| Crystal | Symmetry | Theory | Highest magnetic moment on any atom [μ_B] | net magnetization [T] | Energy advantage of parallel spin alignment over the best alternative arrangement [meV per magnetic atom] |
|---|---|---|---|---|---|
| monoclinic Ca2AgCdO4 | C2/m | PBE0 | 0.46 | 0.00 | -3 |